Simulation summary

When the Ce-Re-Al compound Ce<sub>2</sub>ReAl<sub>3</sub> [#194] is calculated with r2SCAN, the quadrupole coupling size (Al) is 8.32 MHz and the highest NQR line (Al) is 2.49 MHz.
We ran r2SCAN+rVV10 on La<sub>4</sub>BBr<sub>5</sub> [#12] and found that its states at the Fermi level is 0.49 per eV per atom.
We ran r2SCAN on chromium aluminum silicide (Cr<sub>6</sub>AlSi) [#200] and found that its magnetic moment is 0.0 μB per atom.
We ran r2SCAN on Ti2Nb2C3 [C2/m] and found that its absorption of a small sphere in water (400 to 700 nm) is 14 μm²/μm³ and its absorption of a small sphere in water (700 to 1350 nm) is 4.9 μm²/μm³.
We ran r2SCAN shifted to the HSE06 gap on CaSi(PO<sub>4</sub>)<sub>2</sub> [#147] and found that its onset of direct absorption at 1 per μm is 8.36 eV, its calculated onset above band gap is 0.46 eV, its onset of direct absorption at 10 per μm is 8.63 eV, its direct absorption at 589 nm is 0.00 per μm and its efficiency of an ideal solar cell 0.5 μm thick by direct absorption is 0.0 %.
When Na2(SH)(SeH) [Pmc21] is calculated with r2SCAN, the energy above hull is 7 meV/atom, the cohesive energy is 2.80 eV/atom and the density is 1.87 g/cm³.
We ran r2SCAN on RbPtIrO6 [P312] and found that its electron density of states mass is 3.0 m_e, its effective density of conduction states at 300 K is 1.3e+20 per cm³, its distance to the next conduction band is 0.00 eV, its hole mass is 11 m_e, its hole density of states mass is 15 m_e and its effective density of valence states at 300 K is 1.5e+21 per cm³.
When chromium iron platinum nitride (CrFe<sub>2</sub>PtN) [#123] is calculated with r2SCAN, the mean Bader charge (Cr) is 1.15 e, the mean Bader charge (Fe) is 0.88 e, the mean Bader charge (Pt) is -1.34 e and the mean Bader charge (N) is -1.58 e.
We ran r2SCAN on CaScGa2 [P4/mmm] and found that its states at the Fermi level is 0.48 per eV per atom.
When Fe2Ga3 [P-3m1] is calculated with r2SCAN, the formation energy is -0.1 eV per atom.
When francium aluminum fluoride (FrAl<sub>2</sub>F<sub>7</sub>) [#10] is calculated with r2SCAN, the field gradient Vzz (Fr) is -27.4 ×10²¹ V/m², the field gradient's asymmetry (Fr) is 0.25, the field gradient Vzz (Al) is -1.90 ×10²¹ V/m², the field gradient's asymmetry (Al) is 0.27, the quadrupole coupling size (Al) is 6.73 MHz and the highest NQR line (Al) is 1.99 MHz.
We ran r2SCAN on V<sub>4</sub>AlC<sub>3</sub> MAX phase and found that its mean Bader charge (V) is 1.32 e, its mean Bader charge (Al) is -0.26 e and its mean Bader charge (C) is -1.67 e.
We ran r2SCAN on the Mg-Ag-Au compound Mg<sub>2</sub>Ag<sub>3</sub>Au<sub>3</sub> [#71] and found that its volume is 18 Å³ per atom.
When Rb3La2PaSe6 [C2/m] is calculated with r2SCAN+rVV10, the states at the Fermi level per eV per atom of its element (La 5d) is 0.80, the states at the Fermi level per eV per atom of its element (La 4f) is 0.085, the states at the Fermi level per eV per atom of its element (Pa 6d) is 0.52, the states at the Fermi level per eV per atom of its element (Pa 5f) is 2.79 and the states at the Fermi level per eV per atom of its element (Se 4p) is 0.057.
We ran r2SCAN on yttrium copper antimonide (Y<sub>2</sub>CuSb) [#38] and found that its largest spin moment within a sphere is 0.17 μB.
When the Ta-V-Ru-Ga compound TaVRuGa [#216] is calculated with r2SCAN, the reflectance (450 nm) is 57 %, the reflectance (550 nm) is 55 %, the reflectance (633 nm) is 56 % and the reflectance (650 nm) is 56 %.
When Al4SnSe7 [Pc] is calculated with r2SCAN+rVV10, the formation energy is -0.9 eV per atom.
When GeV2O4F2 [Pnma] is calculated with HSE06, the calculated band gap is 3.1 eV.
We ran r2SCAN+rVV10 on C14H20O6 [P-1] and found that its formation energy is -0.4 eV per atom.
We ran r2SCAN on the Ag-Au-Zn compound Ag<sub>3</sub>Au<sub>2</sub>Zn<sub>4</sub> [#12] and found that its plasma frequency is 8.51 eV, its rms Fermi velocity is 13.3 ×10⁵ m/s, its resistivity times mean free path is 9.27 ×10⁻¹⁶ Ω m², its lowest plasma frequency is 7.72 eV, its highest plasma frequency is 8.89 eV and its resistivity times mean free path along best axis is 8.62 ×10⁻¹⁶ Ω m².
We ran r2SCAN on FeNiGaAl [Pmmm] and found that its mean Bader basin volume (Fe) is 14.7 Å³, its mean Bader basin volume (Ni) is 14.7 Å³, its mean Bader basin volume (Ga) is 12.6 Å³ and its mean Bader basin volume (Al) is 6.3 Å³.
When palladium tantalum sulfide (PdTa<sub>4</sub>S<sub>8</sub>) [#194] is calculated with r2SCAN, the elastic constant (C11) is 213 GPa, the elastic constant (C12) is 74.3 GPa, the elastic constant (C13) is 29.5 GPa and the elastic constant (C33) is 95.9 GPa.
When C<sub>8</sub>H<sub>20</sub>F<sub>4</sub>O<sub>4</sub>Te [#4] is calculated with HSE06, the calculated band gap is 5.9 eV.
We ran r2SCAN on the Cr-Mn-Co compound CrMn<sub>2</sub>Co<sub>3</sub> [#65] and found that its formation energy is 0.0 eV per atom.